Simulation summary

formula; symmetry; case; theory; result; experiment
Sr2MnTiO6; P4/mmm, tetragonal; -; r²SCAN+U; "maximum atomic magnetic moment μ_max 2.54 μ_B; magnetisation μ0M 0.00 T; lowest energy among non-FM spin configurations, referenced to FM -41 meV per magnetic atom"; -
GdAu2; P6222, hexagonal; -; r²SCAN; "ρ_calc 13.98 g/cm^3; energy above the convex hull of competing phases 90 meV per atom; cohesion energy 4.38 eV/atom; N(EF) 0.43 per eV per atom"; -
MgS4; C2; -; r²SCAN+rVV10; formation energy from the elements -0.5 eV/atom; -
ordered Li3Sb0.4As0.6; C2/m, monoclinic; -; r²SCANh; total magnetic moment per atom 0.0 μB/atom; -
CsZnAsO4; Pna21; -; r²SCAN+rVV10; volume per atom 18 Å³ per atom; -
Na5Ca3Mn2Se10; C2/m; -; r²SCAN; Se-p fraction of N(EF) 96 %; -
Na2TeI6; R-3, rhombohedral; -; G0W0 with spin-orbit coupling; calculated Eg 2.8 eV; -
YRuIrB2; F222, orthorhombic; -; PBE; "modulus of elasticity in shear 51.3 GPa; Young's modulus E 141 GPa"; -
Li2TlGaO4; I-42m, tetragonal; -; r²SCAN; formation energy from the elements -1.7 eV/atom; -
Na2V2B2O9; R-3; -; r²SCAN; calculated smallest direct band-gap energy Eg,dir 3.31 eV; -
Sr2ScOsO6; P4/mmm, tetragonal; -; r²SCAN; calculated smallest direct band-gap energy Eg,dir 0.79 eV; -
ThRhAsN; P4/nmm, tetragonal; -; r²SCAN; volume per atom 18 Å³ per atom; -
AgCuI2; P-42m, tetragonal; -; r²SCAN+rVV10; total magnetic moment per atom 0.0 μB/atom; -
diantimony trioxide (Sb2O3); R-3m, rhombohedral; -; PBE; calculated smallest direct band-gap energy Eg,dir 3.19 eV; Sb2O3 (orthorhombic, Pccn): optical gap = 3.3 eV
RbIrF4; C2/c, monoclinic; -; r²SCAN; volume per atom 15 Å³ per atom; -
Li4VO2F3; C2/m; -; r²SCAN+U; "ρ_calc 3.29 g/cm^3; energy above the convex hull of competing phases 33 meV per atom"; -
Li4BN5; P4/mmm, tetragonal; -; PBE; "ρ_calc 1.43 g/cm^3; cohesion energy 4.45 eV/atom"; -
RbNiWCl6; Pmc21; -; r²SCAN+U+rVV10; ρ_calc 3.62 g/cm^3; -
scandium orthotantalate (ScTaO4); I-4m2, tetragonal; -; HSE06; calculated Eg 4.3 eV; -
SrUTi2O6; Pmn21, orthorhombic; compare: mixture; LDA against the same mixture; LDA energy relative to the mixture of competing phases 108 meV per atom; -
CsTlO2; R-3m; -; HSE06; calculated smallest direct band-gap energy Eg,dir 2.36 eV; -
Fe4NiAl8; I4/mmm, tetragonal; double counting: fixed, kelvin: 600; PBEsol+DMFT at 600 K with a fixed double counting; minimum of the magnetic-ion character at the VBM and at the CBM (DMFT, 0 if gapless or if the gap is set by a wide band) 0.0 %; -
AuGaP2S6; R3, rhombohedral; -; r²SCAN; "ρ_calc 3.96 g/cm^3; energy above the convex hull of competing phases 54 meV per atom; cohesion energy 3.41 eV/atom"; -
Lu2FeS4; Fd-3m, cubic; -; r²SCAN; calculated smallest direct band-gap energy Eg,dir 0.61 eV; -